DFT results

## gaseous CoH(chd)⁺, doublet, rearranged, cation of: (1,3-cyclohexadiene)hydridocobalt
ωB97M-V//ωB97X-D3(BJ) results
remark: spin-contaminated
electronic spin-state splitting E_quartet − E_doublet: 0.33 eV

## electron-impact fragmentation of CFCl2I gas into the cation CCl2I⁺ and the atomic anion F⁻
CCSD(T)//ωB97X-D3(BJ) results
remark: not checked against measurements
minimum energy thermochemically required for the reaction at 0 K: 8.86 eV

## CH2CHCH2 dissociation into CH2CH and CH2 on the Ni-terminated (100) surface of δ-Ni2Si (lattice axes b < a < c)
RPBE//rev-vdW-DF2 results
barrier height from the adsorbed reactant to the transition state: 1.32 eV

## amorphous InGaZnO_x (In/Ga/Zn molar ratio 3/2/1), O atom (bonded to 2 Ga and 1 Zn; 2.49 Å from the defect) at an O vacancy (charge 0; the missing O was bonded to 3 In and 1 Ga; nearest metals In at 1.4 Å, Ga at 2.1 Å, In at 2.3 Å, In at 2.6 Å and Zn at 3.3 Å)
HSE06 on r²SCAN geometries results
remark: such values missed their lab check; a learned potential made the glass; it may ionize in a larger cell
NQCC C_Q for ¹⁷O: -4.23 MHz

## H interstitial in amorphous In-Ga-Zn-O (In:Ga:Zn = 4:1:1)
DD-PBE0 results
remark: a learned potential made the glass; not checked against measurements
σ of the lowest one-hop proton barrier to another O over sites, charge +1: 0.20 eV

## bixbyite In2O3, Br incorporated on the O sublattice, global-minimum configuration found for each charge state
HSE results
remark: the supercell may bias an open shell's anisotropy; not checked against measurements
lowest eigenvalue of the elastic dipole tensor in charge state +2, with the Fermi level at the VBM (positive for lattice expansion): 14.4 eV
intermediate principal value of the elastic dipole tensor (positive = expansive) for charge state +2, Fermi level at the VBM: 17.2 eV
most positive principal value of the elastic dipole tensor for charge state +2, Fermi level pinned at the VBM (positive for an expansive defect): 25.3 eV

## monoclinic HfO2 (space group P21/c), N on O's site next to N on O's site, charge +1, spin 1/2, on the O site with 3 Hf at a mean 2.08 Å and the O site with 3 Hf at a mean 2.08 Å, about C1 symmetry, nucleus: O with 3 Hf at 2.05 to 2.11 Å, 2.72 Å from the atom with the most spin
HSE results
¹⁷O A-tensor eigenvalue of smallest magnitude: -3.32 MHz
intermediate-magnitude principal value of the ¹⁷O hyperfine tensor: -3.36 MHz
largest-magnitude principal value of the ¹⁷O hyperfine tensor: -13.3 MHz
A_iso^core(¹⁷O): 2.53 MHz

## the reaction Ta(NH)Br5* → Ta(HBr)NBr4* on N-terminated ε-TaN(10-11)
harmonic transition-state theory on RPBE//rev-vdW-DF2 results
remark: only an estimate, as no saddle converged
log10 of the forward rate constant in s⁻¹ at 200 °C: 3.2
log10 of the forward rate constant in s⁻¹ at 300 °C: 5.2
log10 of the forward rate constant in s⁻¹ at 400 °C: 6.6
log10 k_r (s⁻¹) for the reverse reaction at 300 °C: 8.1

## amorphous Al2O3 with 7.2 OH/nm², reaction [C2H3O2]* + Ru(tmm)(CO)3 → [C2H3O2]Ru(tmm)(CO)2* + CO (Ru(tmm)(CO)3 = tricarbonyl(trimethylenemethane)ruthenium) at a full inhibitor layer of acetic acid (bound by AcOH + OH* → C2H3O2* + H2O; 5.4 per nm²), 1.11 nm² supercell
r²SCAN+rVV10 results
remark: an unconfirmed saddle; one patch of a glass that a learned potential made; the reference layer relaxed to a lower form; the slab has a lower form
reacting Ru-O distance at the transition state: 2.71 Å
reacting Ru-C distance at the transition state: 2.80 Å

## B substituting for Al paired with O substituting for N at the 180° domain wall on (10-10) in wurtzite AlN, (10-10) IDB*, defect charge q = +1, sites (0.333, 0.667, 0) and (-0.333, 0.333, 0) referred to the non-polar parent structure, wall area per defect 93 Å²
r²SCAN+rVV10 results
min. B bond length (most stable DW site): 1.52 Å
net atomic charge of B from Bader analysis, most stable site at the DW: 2.26 e
min. O bond length (most stable DW site): 1.82 Å
net atomic charge of O from Bader analysis, most stable site at the DW: -1.75 e
shortest boron bond in the energetically preferred domain: 1.53 Å
Bader atomic charge of B in the domain where it is most stable: 2.25 e

## P21/c ZrO2 co-doped with 6.25% Y and 6.25% Sc on the cation sublattice, charge-compensated by vacancies on 3.12% of O sites, σ = 0, single SQS configuration, Zr28Y2Sc2O62
r²SCAN+rVV10 results
⟨ε^S⟩, static relative permittivity: 19.1
smallest eigenvalue of the static ε_r tensor at zero strain change: 16.5
intermediate principal component of the static permittivity tensor (clamped): 19.5
largest principal static ε_r at constant strain: 21.2

## bare Ru(0001), reaction RuO4 → RuO3* + O* at a full inhibitor layer of pivalic acid (bound by tBuCOOH → C5H9O2* + ½ H2; 3.8 per nm²), 1.57 nm² cell, gas at 10 Pa
transition-state theory on optB88-vdW//r²SCAN+rVV10 results
remark: not checked against measurements; from a constrained structure, not a true saddle; its electronic state is in doubt; the inhibitors move aside, over an unknown barrier; with estimated vibrations
Arrhenius activation energy at 250 °C, relative to the adsorbed state: 0.08 eV
log10(k/s⁻¹) from the adsorbed state at 250 °C: 12.4
decadic logarithm of the reverse reaction rate constant, k in s⁻¹, at 250 °C: 4.9
log10 of the reactive sticking probability at 250 °C: 0.0

## amorphous Ga-Zn oxide (Ga:Zn = 5:1), O atom (bonded to 2 Ga and 1 Zn; 3.78 Å from the defect) at interstitial H (charge +1; as a hydroxyl; nearest metals Ga at 2.5 Å, Ga at 2.5 Å, Zn at 2.6 Å, Zn at 2.9 Å and Ga at 3.1 Å)
HSE06 on r²SCAN geometries results
remark: such values missed their lab check; a learned potential made the glass
NQCC C_Q for ¹⁷O: 5.55 MHz

## amorphous InZnO_x (In/Zn = 1/1), O atom (bonded to 1 In and 3 Zn; 2.53 Å from the defect) at interstitial H (charge -1; as H on metal; nearest metals Zn at 1.6 Å, In at 1.9 Å, Zn at 2.4 Å, Zn at 2.7 Å and In at 2.8 Å)
LAK on r²SCAN geometries results
remark: such values missed their lab check; a learned potential made the glass; usually not the lowest form at this charge
NQCC C_Q for ¹⁷O: -1.75 MHz

## gaseous Mo(SiH3)Cl4
ωB97X-D3(BJ) results
dipole moment: 1.53 D

## reaction SiN(CH3)2* + H* → HN(CH3)2* + Si* on Si-terminated C54-TiSi2(111)
r²SCAN+rVV10//rev-vdW-DF2 results
remark: not checked against measurements; the surface itself rearranges
reaction energy E_rxn, non-interacting separate adsorbates: 0.01 eV

## wurtzite AlN with Zn on 16.7% of the cation sites and Si on 16.7% of the cation sites, (0001) film at -2% biaxial strain, one quasi-random Al32Zn8Si8N48 cell
GGA-PBEsol results
remark: the same calculation in HSE06 missed its lab check
calculated VBM–CBM gap (counting any defect levels): 2.54 eV

## low-density non-crystalline InGaZnO4 (mass density 4.75 g/cm³), In atom (bonded to 5 O; to 4 O without the defect; 2.97 Å from the defect) at an O vacancy (charge +2; the missing O was bonded to 1 In and 1 Ga; nearest metals In at 2.4 Å, Ga at 2.5 Å, In at 3.0 Å, Ga at 3.3 Å and Zn at 3.3 Å)
LAK on r²SCAN geometries results
remark: such values missed their lab check, which had only other elements; a learned potential made the glass; includes a lasting rearrangement of the glass
QCC C_Q for In-115: -257 MHz

## zircon (ZrSiO4), interstitial P diffusion, path: the lowest for long-range travel along one line, charge -1
DD-r²SCAN results
remark: a rival form or path lies close; not checked against measurements
pressure derivative of the migration barrier, dE_m/dP: -0.7 Å^3
slope of migration energy vs. tensile biaxial strain in the (001) plane: -46 meV/%
minimum strain derivative of the migration barrier over orientations, uniaxial stress along [100] (tensile strain positive): -85 meV/%
max. dE_m/dε over orientations (uniaxial stress ∥ [100], tensile ε > 0): 41 meV/%

## the gas-phase dissociation SnCl3(NHtBu) → SnCl2(NHtBu) + Cl
PBE0-D3(BJ)//ωB97X-D3(BJ) results
remark: not checked against measurements
ΔE_diss(0 K): 3.48 eV

## gaseous α-terpinene, name: 1-isopropyl-4-methyl-1,3-cyclohexadiene
ωB97X-D3(BJ) results
zero-point vibrational energy (ZPVE): 6.453 eV

## the gas-phase dissociative electron attachment e⁻ + MoCp2(OMe)2 → MoCp2(OMe)⁻ + OCH3
PBE0-D3(BJ)//ωB97X-D3(BJ) results
remark: not checked against measurements
minimum energy thermochemically required for the reaction at 0 K: 1.43 eV

## Nb-Ga compound Nb5Ga13 (space group Cmmm), r²SCAN geometry, c < a < b setting
LAK + Boltzmann transport with a constant relaxation time results
remark: the same calculation in r2SCAN missed its lab check on Hall coefficients for a constant mean free path; so anisotropic that a polycrystal's value can lie far from the mean
ordinary low-field Hall coefficient R_H for B ∥ a at 295 K (negative for electrons): 3.50 ×10⁻¹⁰ m³/C
295 K ordinary Hall coeff. (low field, B along b, − for electrons, + for holes): 7.86 ×10⁻¹⁰ m³/C
ordinary Hall coefficient R_0 in the low-field limit (T = 295 K, H ∥ c, negative for electrons): 5.22 ×10⁻¹⁰ m³/C
direction-averaged initial slope dρ_H/dB of the ordinary Hall resistivity at 295 K (negative if electron-like): 5.52 ×10⁻¹⁰ m³/C

## a-In-Ga-O (In:Ga = 1:2) containing an H_i defect, mean across 7 OH sites, each with 2 In and 1 Ga next to its O, Fermi level at the bottom of the conduction band, with respect to ½H2
HSE results
remark: a learned potential made the glass; not checked against measurements
E^f (q = +1): -0.41 eV

## Ni(NO)* → Ni* + NO* on the Ni/Si-terminated NiSi(111) surface
rev-vdW-DF2 results
remark: the surface itself rearranges
d_TS(Ni-N), breaking bond: 2.11 Å
ν_imag of the transition state (magnitude, slab frozen): 80 cm-1
net Bader charge of the adsorbate at the transition state: -2.06 e
ZPE correction to E_a,fwd: -0.03 eV

## the gas-phase reaction Pt(MeCp)(CH3)3 → Pt(CH3)2 + cyclo[C(CH3)CH(CH3)CHCHCH]
r²SCAN+rVV10//PBE0-D3(BJ) results
remark: the same calculation in ωB97M-V missed its lab check on main-group barriers
activation enthalpy at 298 K (one step): 190.2 kJ mol⁻¹

## brookite TiO2 with 1 Pb for Ti and 1 O vacancy in 16 formula units, lowest arrangement found, stress-free, space group P1
HSE06 on r²SCAN+rVV10 geometries results
remark: not checked against measurements; the brookite cell is partly reconstructed; the brookite cell's phonons weren't tested
calculated VBM–CBM gap: 3.67 eV

## prereaction complex for gas-phase formation of Ru(CH2CHCHCH2)(SiH3)2(CO)2 from Ru(CH2CHCHCH2)(CO)2 and Si2H6 by oxidative addition (OA), in the singlet electronic state
ωB97X-D3(BJ) results
distance between the two Si atoms of the breaking bond: 2.33 Å
Mayer bond order of the Si-Si bond cleaved in the reaction: 0.93
Ru–Si bond length (shorter bond formed by the reaction): 2.42 Å
Mayer BO of the shorter Ru-Si bond created by the reaction: 0.68
internuclear distance R(Ru–Si) for the longer bond formed on going from reactants to products: 3.82 Å
Mayer bond order of the longer Ru-Si bond formed in the reaction: 0.03

## an isolated pair of neutral Ga and Zr atoms, lowest electronic state found, spin-unrestricted
scalar-relativistic r²SCAN results
⟨S^2⟩ at 0.7 Å separation: 3.77
⟨S^2⟩ at 0.8 Å separation: 3.77
⟨S^2⟩ at 0.9 Å separation: 3.77
⟨S^2⟩ at 1 Å separation: 3.77
⟨S^2⟩ at 1.1 Å separation: 0.76
⟨S^2⟩ at 1.2 Å separation: 0.76

## gas-phase dissociation PH2(SMe)⁻ → PH2⁻ + SMe
ωB97M-V//ωB97X-D3(BJ) results
remark: not checked against measurements; the ion is at best metastable
dissociation energy at 0 K: 1.29 eV

## B adatom on free-standing monolayer h-BN
r²SCAN+rVV10 results
remark: such values missed their lab check
charge-state transition level (+1/0) referenced to the VBM: 1.40 eV
(+1/0) transition level referenced to vacuum: -4.64 eV
charge-state transition level (0/−1) referenced to the VBM: 3.85 eV
(0/-1) transition level referenced to vacuum: -2.19 eV

## β-Si3N4 (space group P63/m), vacancy of N next to a vacancy of Si, on the N site with 3 Si neighbours at a mean 1.73 Å, net spin 1 μB at charge -2 and 0 μB at charge -3
DD-r²SCAN results
remark: one charge is never the lowest (negative U); such values missed their lab check
emission FWHM at 0 K for electron capture in charge state -2: 0.64 eV
emission bandwidth at 0 K for hole capture by a center of charge -3: 0.54 eV